Calculated properties

| Compound | System | Theory | Remark | Result |
|---|---|---|---|---|
| α-cristobalite SiO2(101) with 4.9 NH2 per nm² | reaction N-H* + RuO4 → N-RuO3(OH)*, 1.63 nm² cell, gas at 10 Pa | transition-state theory on optB88-vdW//r²SCAN+rVV10 | r2SCAN+rVV10 missed its lab check on sticking probabilities; the slab has a lower form; the surface is metastable, as it has a lower form | Arrhenius activation energy referenced to the adsorbed state at 250 °C 1.27 eV; log10(k/s⁻¹) from the adsorbed state at 250 °C 0.1; log10 k_r (reverse reaction, k_r in s⁻¹) at 250 °C 9.1; log10 of the gross forward rate per site in s⁻¹ at 250 °C, not corrected for the reverse reaction -7.6 |
| a-Si3N4 slab terminated by NH2 (4.3 nm⁻²) and NH (4.3 nm⁻²) | reaction N-H* + HfCl4 → N-HfCl3* + HCl at a full inhibitor layer of CF3COOH (bound by CF3COOH + NH2* → C2O2F3* + NH3; 3.4 per nm²), less one molecule per cell,, 10 Pa gas pressure, 1.16 nm² cell | transition-state theory on rev-vdW-DF2//r²SCAN+rVV10 | not checked against measurements; its edge-sharing tetrahedra may be unusually reactive; one patch of a glass that a learned potential made; the slab has a lower form; with estimated vibrations | Arrhenius activation energy referenced to the adsorbed state at 250 °C 0.91 eV; log10(k/s⁻¹) from the adsorbed state at 250 °C 4.3; log10 k_r (reverse reaction, k_r in s⁻¹) at 250 °C 11.4; log10 of the reaction probability per surface collision at 250 °C -6.1 |
| bare W(110) | reaction Hf(NMe2)4 → C8H23HfN4* + H* (by C-H scission; Hf(NMe2)4 = tetrakis(dimethylamido)hafnium) at a full inhibitor layer of ethanol (bound by EtOH → C2H5O* + ½ H2; 6.7 per nm²), less one molecule per cell,, 1.48 nm² cell, gas at 10 Pa | transition-state theory on rev-vdW-DF2//r²SCAN+rVV10 | not checked against measurements; its electronic state is in doubt; the reference layer relaxed to a lower form; with estimated vibrations | Arrhenius activation energy referenced to the adsorbed state at 250 °C 1.26 eV; log10(k/s⁻¹) from the adsorbed state at 250 °C -3.6 |
| fluorine-terminated TiN(111) with fluorine on every site that the next nitrogen layer would occupy | reaction F* + SiMe3(NMe2) → NMe2* + SiMe3F (SiMe3(NMe2) = (dimethylamino)trimethylsilane), 10 Pa gas pressure, 0.93 nm² cell | transition-state theory on r²SCAN+rVV10 | this method missed its lab check on sticking probabilities; a higher saddle may lie on the way; a structure isn't fully relaxed | Arrhenius activation energy referenced to the adsorbed state at 250 °C 2.83 eV; log10 of the pre-exponential factor for the reaction from the adsorbed state in s⁻¹ at 250 °C 8.8; log10(k/s⁻¹) from the adsorbed state at 250 °C -18.4; log10 of the reaction probability per surface collision at 250 °C -31.3 |
| bare Ru(0001) | reaction HfCp(NMe2)3 → C11H22HfN3* + H* (by C-H scission; HfCp(NMe2)3 = (cyclopentadienyl)tris(dimethylamido)hafnium) at a full inhibitor layer of 1,2,4-triazole (bound by triazole → C2H3N3*; 3.8 per nm²), 1.57 nm² cell, gas at 10 Pa | transition-state theory on optB88-vdW//r²SCAN+rVV10 | not checked against measurements; with estimated vibrations | Arrhenius activation energy referenced to the adsorbed state at 250 °C 1.07 eV; log10(k/s⁻¹) from the adsorbed state at 250 °C -2.0; log10 k_r (reverse reaction, k_r in s⁻¹) at 250 °C 11.9; log10 of the reaction probability per surface collision at 250 °C -11.7 |
| clean Mo(110) surface | reaction MoCl5 → MoCl4* + Cl* at a full inhibitor layer of pyrrole (bound by pyrrole → C4H4N* + ½ H2; 4.6 per nm²), 10 Pa gas pressure, 1.54 nm² cell | transition-state theory on rev-vdW-DF2//r²SCAN+rVV10 | not checked against measurements; each molecule is taken to wait as the bound ion; from a constrained structure, not a true saddle; the adsorbed precursor is ionized, so this holds only at about one per cell; the inhibitors move aside, over an unknown barrier; the top may be a constrained point on the way into the layer; with estimated vibrations | Arrhenius activation energy referenced to the adsorbed state at 400 °C 1.50 eV; log10(k/s⁻¹) from the adsorbed state at 400 °C 1.1; log10 of the gross forward rate per site in s⁻¹ at 400 °C, not corrected for the reverse reaction 0.8 |
| amorphous Ta2O5 with 4.7 OH per 100 Å² of surface | reaction O-H* + Ru(tmm)(CO)3 → O-Ru(CO)3(tmm·H)* (Ru(tmm)(CO)3 = tricarbonyl(trimethylenemethane)ruthenium) at a full inhibitor layer of acetic acid (bound by AcOH + OH* → C2H3O2* + H2O; 3.9 per nm²), less one molecule per cell,, 10 Pa gas pressure, 1.27 nm² cell | transition-state theory on ωB97M-V//r²SCAN+rVV10 | not checked against measurements; one patch of a glass that a learned potential made; the slab has a lower form; with estimated vibrations | Arrhenius activation energy referenced to the adsorbed state at 250 °C 1.07 eV; log10(k/s⁻¹) from the adsorbed state at 250 °C 2.3; log10 k_r (reverse reaction, k_r in s⁻¹) at 250 °C 5.9; log10 of the gross forward rate per site in s⁻¹ at 250 °C, not corrected for the reverse reaction -0.5 |
| amorphous Al2O3 with 7.2 OH per nm² | reaction O-H* + ZnEt2 → O-ZnEt* + C2H6 (ZnEt2 = diethylzinc), 1.11 nm² cell, gas at 10 Pa | transition-state theory on optB88-vdW//r²SCAN+rVV10 | r2SCAN+rVV10 missed its lab check on sticking probabilities; one patch of a glass that a learned potential made; the slab has a lower form | Arrhenius activation energy referenced to the adsorbed state at 250 °C 0.38 eV; log10(k/s⁻¹) from the adsorbed state at 250 °C 8.4; log10 k_r (reverse reaction, k_r in s⁻¹) at 250 °C -3.2; log10 of the reaction probability per surface collision at 250 °C -0.1 |
| clean Cu(111) surface | reaction [C2H5S]* + HfCp(NMe2)3 → NMe2* + [C2H5S]Hf(C5H5)(NMe2)2 (HfCp(NMe2)3 = (cyclopentadienyl)tris(dimethylamido)hafnium) at a full inhibitor layer of ethanethiol (bound by EtSH → C2H5S* + ½ H2; 6.1 per nm²), 10 Pa gas pressure, 1.48 nm² cell | transition-state theory on rev-vdW-DF2//r²SCAN+rVV10 | not checked against measurements; a higher saddle may lie on the way; a surface atom is drawn up, over an unknown barrier; an inhibitor lifts off the surface, over an unknown barrier; an unconfirmed saddle; with estimated vibrations | Arrhenius activation energy referenced to the adsorbed state at 250 °C 2.51 eV; log10(k/s⁻¹) from the adsorbed state at 250 °C -14.4; log10 k_r (reverse reaction, k_r in s⁻¹) at 250 °C 11.1; log10 of the reaction probability per surface collision at 250 °C -30.2 |
| Si(100)-(2×1), with one OH and one H on each dimer, and every OH on the same side of the row | reaction aniline → NHPh* + H* (by N-H scission, opening one of the surface's Si-Si bonds), 1.18 nm² cell, gas at 10 Pa | transition-state theory on r²SCAN+rVV10 | this method missed its lab check on sticking probabilities; the saddle covers only part of the step | Arrhenius activation energy referenced to the adsorbed state at 250 °C 1.26 eV; log10 of the pre-exponential factor for the reaction from the adsorbed state in s⁻¹ at 250 °C 12.9; log10(k/s⁻¹) from the adsorbed state at 250 °C 0.7; log10 k_r (reverse reaction, k_r in s⁻¹) at 250 °C -1.0; log10 of the gross forward rate per site in s⁻¹ at 250 °C, not corrected for the reverse reaction -6.3 |
| clean Co(0001) surface | reaction [C5H7O2]* + HfCl4 → Cl* + [C5H7O2]HfCl3* at a full inhibitor layer of acetylacetone (enol) (bound by Hacac → C5H7O2* + ½ H2; 2.7 per nm²), less one molecule per cell,, 10 Pa gas pressure, 1.47 nm² cell | transition-state theory on rev-vdW-DF2//r²SCAN+rVV10 | not checked against measurements; a higher saddle may lie on the way; from a constrained structure, not a true saddle; with estimated vibrations | Arrhenius activation energy referenced to the adsorbed state at 250 °C 0.08 eV; log10(k/s⁻¹) from the adsorbed state at 250 °C 12.3; log10 of the gross forward rate per site in s⁻¹ at 250 °C, not corrected for the reverse reaction 4.1 |
| m-HfO2(-111) with surface hydroxyls present as bridging OH (2.3 nm⁻²) and terminal OH (2.3 nm⁻²) | reaction O-H* + SiMe3(NMe2) → O-SiMe3* + HNMe2 (SiMe3(NMe2) = (dimethylamino)trimethylsilane), 10 Pa gas pressure, 1.31 nm² cell | transition-state theory on rev-vdW-DF2//r²SCAN+rVV10 | this method missed its lab check on sticking probabilities; the adsorbed and transition states count from slightly different forms of the surface; the reference surface relaxed to a lower form | Arrhenius activation energy referenced to the adsorbed state at 250 °C 0.80 eV; log10(k/s⁻¹) from the adsorbed state at 250 °C 4.9 |
| hydroxylated m-ZrO2(-111) with 4.5 bridging OH/nm² | reaction [C4H10O3P]H* + MoO2Cl2 → [C4H10O3P]MoO2Cl* + HCl at a full inhibitor layer of butylphosphonic acid (bound by BuPO3H2 + OH* → PC4H10O3* + H2O; 4.5 per nm²), 10 Pa gas pressure, 1.33 nm² cell | transition-state theory on HSE06-D3(BJ)//r²SCAN+rVV10 | not checked against measurements; an unconfirmed saddle; the reference layer relaxed to a lower form; with estimated vibrations | Arrhenius activation energy referenced to the adsorbed state at 400 °C 0.77 eV; log10(k/s⁻¹) from the adsorbed state at 400 °C 6.7; log10 of the reaction probability per surface collision at 400 °C -6.3 |
| clean Pt(111) surface | reaction EtOH → C2H5O* + H* (by C-H scission; EtOH = ethanol), 10 Pa gas pressure, 1.07 nm² cell | transition-state theory on r²SCAN+rVV10 | this method missed its lab check on sticking probabilities; its electronic state is in doubt | Arrhenius activation energy referenced to the adsorbed state at 250 °C 0.46 eV; log10 of the pre-exponential factor for the reaction from the adsorbed state in s⁻¹ at 250 °C 13.2; log10(k/s⁻¹) from the adsorbed state at 250 °C 8.8; log10 k_r (reverse reaction, k_r in s⁻¹) at 250 °C 3.8; log10 of the reaction probability per surface collision at 250 °C -0.6 |
| amorphous TiO2 with 4.1 OH/nm², functionalized by O-H* + MoO2Cl2 → O-MoO2Cl* + HCl | reaction MoO2Cl* + H2 → MoHO2* + HCl, 10 Pa gas pressure, 1.46 nm² cell | transition-state theory on rev-vdW-DF2//r²SCAN+rVV10 | not checked against measurements; one patch of a glass that a learned potential made; the precursor's own reaction is doubtful | Arrhenius activation energy referenced to the adsorbed state at 250 °C 1.24 eV; log10(k/s⁻¹) from the adsorbed state at 250 °C -2.7; log10 k_r (reverse reaction, k_r in s⁻¹) at 250 °C 7.6; Arrhenius activation energy for desorption of the gaseous product at 250 °C 0.31 eV; log10 of the first-order rate constant for desorption of the gaseous product in s⁻¹ at 250 °C 12.1; log10 of the reaction probability per surface collision at 250 °C -15.2 |
| W native oxide, modeled as a-WO3 with 4.1 OH/nm² | reaction O-H* + HfCp2Cl2 → O-Hf(C5H5)2Cl* + HCl (HfCp2Cl2 = dichlorobis(cyclopentadienyl)hafnium), 10 Pa gas pressure, 1.46 nm² cell | transition-state theory on ωB97M-V//r²SCAN+rVV10 | r2SCAN+rVV10 missed its lab check on sticking probabilities; a lower path may exist; a structure isn't fully relaxed; one patch of a glass that a learned potential made | Arrhenius activation energy referenced to the adsorbed state at 250 °C 0.66 eV; log10(k/s⁻¹) from the adsorbed state at 250 °C 5.4; log10 k_r (reverse reaction, k_r in s⁻¹) at 250 °C 7.4; log10 of the reaction probability per surface collision at 250 °C -3.3 |